DFT results

unimolecular rate theory on r²SCAN-D4//PBE0-D3(BJ) run on gaseous OCHCHCO, 10 Pa in 100 Pa N2 (remark: the same calculation in ωB97M-V missed its lab check on main-group rates; faster routes may be missing; the fastest channel needs a change of spin, so may be far slower; a species has a lower, rearranged form) finished: log10(k_max / s⁻¹) for total one-step unimolecular decomposition at 100 °C, with k_max an upper bound = -29.3, log10(k_max / s⁻¹) for total one-step unimolecular decomposition at 200 °C, with k_max an upper bound = -19.7, log10(k_max / s⁻¹) for total one-step unimolecular decomposition at 300 °C, with k_max an upper bound = -13.6, log10(k_max / s⁻¹) for total one-step unimolecular decomposition at 400 °C, with k_max an upper bound = -9.4, conservative (lower-bound) decomposition temperature, total one-step unimolecular rate of 0.01 s⁻¹ = 710 °C
r²SCAN + T-matrix run on zinc-blende InP, Ru_In center, in the q = +1 charge state (remark: not checked against measurements; the defect's scattering is probably a little low; a weak resonance can come from the cell's size) finished: resonant frequency of phonon–defect scattering = 2.9 THz